L12 AlPt3, -0.8% (110) biaxial strain / MEAM (force field) / lowest zone-center optical phonon frequency (negative if imaginary) 128.0 cm-1
Al2GaInSbAs3 [Cm] / TASK / effective mass of electrons 0.10 m0
ordered Sc0.5Al0.5N [P4/mmm], -0.8% (001) biaxial strain / N12 / lowest zone-center optical phonon frequency (negative if imaginary) 154.8 cm-1
BiAuOTe [Cmme] / MS2 / density of states within about 0.2 eV of the Fermi energy 0.021 states/eV per atom
PtLaSi [I41md] / MS1 / theoretical band gap E_g 0.00 eV [expt.: band gap = 0 eV (tI12, a metal, no gap)]
AcSBr [P4/nmm], uniaxial [001] strain of +2.4% / HSE06 / cell volume per atom 32.3 Å³ per atom
InRbS2 [I4/mcm] / PBEsol / K_0 25 GPa
LiBrF6 [R-3m] / HSE06 (remark: doubtful: two programs disagree under PBEsol) / cell volume per atom 17.5 Å³ per atom
RbNaS [P4/nmm], +1% uniaxial strain along [001] / PBEsol / average Poisson strain -0.342 %
Al5PtWTi [Pmm2] / PBEsol / theoretical band gap E_g 0.00 eV
Zn2CdMgTe4 [R3m] / PBEsol / K_0 43 GPa
BaSr2Ga [P4mm] / PET-OMAD-S (machine-learned potential) / formation enthalpy -0.19 eV/atom
Fe2LaCaC2 [Imma] / HSE06 / K_0 83 GPa
CuFeS [P4/nmm] / PBEsol (remark: doubtful) / lattice constant a 2.697 Å / unit-cell edge length c 10.39 Å / mean S-site bond distance (CN = 4) 2.202 Å
NbMg4SO4 [I4/m] / r2SCAN / D_calc 4.191 g/cc / ⟨d_NN⟩ 2.093 Å / lattice constant a 7.038 Å / unit-cell edge length c 4.578 Å / mean interatomic distance between oxygen and its 6 nearest neighbouring atoms 2.222 Å / mean interatomic distance between sulfur and its 6 nearest neighbouring atoms 2.371 Å
SnHgAg2STe3 [Cm], pressurized to 6 GPa / PBEsol (remark: without LO-TO splitting) / highest-frequency Γ mode without LO–TO splitting 339 cm-1
ZnHgPb2S4 [P3m1] / MACE-MPA-0 (machine-learned potential) / formation enthalpy -0.37 eV/atom
Fe3VZr2 [R-3m], pressurized to 12 GPa / MACE-MPA-0 (machine-learned potential) (remark: without LO-TO splitting) / highest-frequency Γ mode without LO–TO splitting 319 cm-1
CaInSeS [R3m] / PBEsol / formation enthalpy -1.15 eV/atom
InRhTe2 [R-3m] / PBEsol / density of states within about 0.2 eV of the Fermi energy 0.578 states/eV per atom / ⟨v_F⟩ 4.641 10⁵ m/s / Hill-averaged shear modulus G_H 4.05 GPa / Young's modulus E in the Hill approximation 11.67 GPa / elastic constant C11 41.65 GPa / elastic constant C12 22.87 GPa
Zn6ZrMg [P4/mmm] / PBEsol / lowest zone-center optical phonon frequency (negative if imaginary) 75.76 cm-1
AlInNi2Pt2Ti2 [P-4m2], uniaxial [001] strain of +1% / PBEsol / density of states within about 0.2 eV of the Fermi energy 0.816 states/eV per atom / energy relative to the unstrained structure 0.252 meV per atom / uniaxial stress σ (positive in tension) 0.487 GPa
NbMo2SiC4 [P3m1] / HSE06 / K_0 229 GPa
PdRh2Ru [P4/mmm] / SCAN / density of states within about 0.2 eV of the Fermi energy 1.054 states/eV per atom / ⟨v_F⟩ 4.750 10⁵ m/s
NiPdHf [I4mm] / r2SCAN / lattice constant a 3.291 Å / unit-cell edge length c 8.523 Å / D_calc 12.36 g/cc / ⟨d_NN⟩ 2.693 Å
Ba2CN2Br2 [C2/m], -1% (001) biaxial strain / r2SCAN / lowest zone-center optical phonon frequency (negative if imaginary) 60.88 cm-1 / ⟨ε_∞⟩ 3.190 / isotropically averaged refractive index n(λ → ∞) 1.786
ThNa2As2 [P-3m1], -1.2% (11-20) biaxial strain / r2SCAN / lowest zone-center optical phonon frequency (negative if imaginary) 104.2 cm-1
B11 AuTi [P4/nmm], uniaxial [001] strain of +2.4% / r2SCAN / lowest zone-center optical phonon frequency (negative if imaginary) 96.83 cm-1
ordered Mg0.25Cd0.25Zn0.5 [I-4m2] / HSE06 (remark: doubtful: it includes the strain energy of another functional's geometry) / formation enthalpy 0.01 eV/atom
SrBaGe4Sb4 [P2/m] / rVV10 / cell volume per atom 30.9 Å³ per atom
NiMg2O3 [Immm], uniaxial [100] strain of -0.5% / r2SCAN / frequency of the highest optical mode at Γ in the computed cell 569.7 cm-1 / largest local magnetic moment (spin contribution) 1.636 μ_B / energy relative to the unstrained structure 0.230 meV per atom / uniaxial stress σ (positive in tension) -1.601 GPa
ZnAgIn2Al6 [Amm2] / BEEF-vdW / cell volume per atom 20.2 Å³ per atom